gas-phase reaction Al(CF3)3 → Al(CF3)2 + CF3 | r²SCAN-D4//PBE0-D3(BJ) (remark: not checked against measurements) | bond dissociation energy at 298 K (as an enthalpy): 281.1 kJ/mol
Re2P (Pnma), DFT-r2SCAN optimised structure, b_0 < a_0 < c_0 | PBEsol + Boltzmann transport with a constant relaxation time (remark: the same calculation in r2SCAN missed its lab check on Hall coefficients for a constant mean free path) | normal Hall coefficient at 295 K (low field along a, negative for n-type conduction): -2.29 ×10⁻¹⁰ m³/C | normal Hall coefficient at 295 K (low field along b, negative for n-type conduction): -2.81 ×10⁻¹⁰ m³/C | low-field ordinary Hall coefficient R_H at 295 K for B ∥ c: 0.515 ×10⁻¹⁰ m³/C | ordinary Hall effect (OHE) coefficient averaged over orientations at 295 K (weak field, negative for electrons): -1.53 ×10⁻¹⁰ m³/C
clean (100) surface of MgO, C atom (bonded to 2 C and N) of intact adsorbed aniline, surface concentration Γ = 0.71 nm⁻² | r²SCAN ΔSCF on r²SCAN+rVV10 geometries (remark: not checked against measurements) | C 1s core-electron binding energy shift (ΔCEBE) relative to C bonded to N and 2 C in an isolated aniline molecule: -0.32 eV | initial-state part of the C 1s shift (relative to C bonded to N and 2 C in gaseous aniline): 0.70 eV | final-state (screening) part of the C 1s shift (relative to C bonded to N and 2 C in gaseous aniline): -1.02 eV
vacuum-separated ZrO2 (110) slab containing 8 cation planes and constructed from the non-centrosymmetric orthorhombic structure (space group Pca2_1), polarization axis c, -1.5% applied biaxial strain, adsorbate-free | HSE06 on r²SCAN+rVV10 geometries (remark: not checked against measurements) | surface energy γ (mean of both faces, relative to the equally strained crystal): 1.60 J/m2 | relative energy (unstrained monoclinic P21/c bulk taken as zero): 531.4 meV per cation | excess energy of the equally strained parent bulk over the zero-strain bulk monoclinic polymorph (P21/c): 81.5 meV per cation | vacuum-level difference ΔE_vac between the two sides (absolute value): 0.01 eV
amorphous InGaZnO4, O atom (bonded to 1 In and 3 Zn; 3.85 Å from the defect) at an O vacancy holding one H (charge -1; as H on metal; the missing O was bonded to 3 In and 1 Ga; nearest metals Ga at 1.5 Å, Zn at 1.9 Å, Ga at 2.2 Å, Zn at 3.2 Å and Ga at 3.3 Å) | HSE06 on r²SCAN geometries (remark: such values missed their lab check; a learned potential made the glass; metals trap two of the electrons, and in HSE06 such forms are almost never as stable as charge +1) | NQCC C_Q for ¹⁷O: 1.43 MHz
vacuum-separated Hf0.5Zr0.5O2 (001) slab containing 4 cation planes and constructed from the non-centrosymmetric orthorhombic structure (space group Pca2_1), polarization along the c axis, alternating Hf/Zr layers, per 26 Å² surface cell: 2 adsorbed H2O per side, 1 H⁺ moved from the positive to the negative side | r²SCAN+rVV10 (remark: the same calculation in HSE06 missed its lab check; sensitive to the arrangement of H; the k-mesh can miss a band edge) | bulk-based ionization potential (IP) of the positive polar face: 6.08 eV | ionization energy from the bulk VBM at the negative polar surface: 5.66 eV
(2×2) phase of fcc-site O on Ir(111) at 1/4 ML coverage, C atom (bonded to H and 2 C; C-C 1.38 to 1.48 Å) of intact adsorbed MgCp2, surface concentration Γ = 0.98 nm⁻² | RPBE ΔSCF on r²SCAN+rVV10 geometries (remark: not checked against measurements; partly dissociated, with a bond stretched by over 18%) | core-level C 1s binding-energy shift (relative to C bonded to H, 2 C and Mg in gaseous MgCp2, after adding the adsorbate-free surface's work function): -0.69 eV
bare Mo(110), surface Mo atom (bonded to H and 10 Mo; level with the adsorbate-free surface's top heavy atom; one of 3 alike) beside the adsorbed product of the step NH2* → NH* + H* (earlier: NH2 is adsorbed alone), coverage 0.89 per nm² | r²SCAN+rVV10 (remark: the product may have lower forms) | r(Mo-H): 2.04 Å | minimum bond distance r_min(Mo–Mo): 2.67 Å | largest bonded Mo–Mo distance: 3.14 Å
EtOH adsorbed on bare rutile TiO2(110), molecular adsorption, coverage 0.87 nm⁻² | r²SCAN+rVV10 | shortest interfacial O-Ti bond, adsorbate O to substrate Ti: 2.14 Å | closest H···O hydrogen-bonding contact from adsorbate O-H to the acceptor O: 1.90 Å | largest Δr(C–O) upon adsorption: 0.023 Å | largest Δr(O–H) upon adsorption: 0.023 Å
iron–arsenic neutral-atom pair in isolation, spin-polarized (unrestricted), lowest state found | scalar-relativistic r²SCAN | expectation value of the S² operator with the atoms 0.25 Å apart: 0.76 | expectation value of the S² operator with the atoms 0.3 Å apart: 3.75 | expectation value of the S² operator with the atoms 0.35 Å apart: 0.75 | expectation value of the S² operator with the atoms 0.4 Å apart: 0.76 | expectation value of the S² operator with the atoms 0.45 Å apart: 0.76 | expectation value of the S² operator with the atoms 0.5 Å apart: 0.76
missing O atom with N added, near the boundary of amorphous HfO2 on amorphous InGaZn4O7, depth in a-HfO2 = 1.0 Å, relative to interface 1 | HSE (remark: one site in one model; the defect moves or rebonds away from this site; a lower structure may be missing; a nearby site is lower; a lower state of another sort isn't counted; includes a wider rearrangement of the stack; not checked against measurements) | passivation reaction energy referenced to N2 molecules, with the Fermi level at mid-gap of amorphous InGaZn4O7 (negative = exothermic): 3.27 eV | passivation reaction energy with NH3 as source and 3/2 H2 as by-product, E_F at mid-gap of amorphous InGaZn4O7 (negative if exothermic): 4.38 eV
zinc-blende InP (F-43m), Be on In's site, charge -1 | r²SCAN | Be displacement from the ideal lattice site: 0.01 Å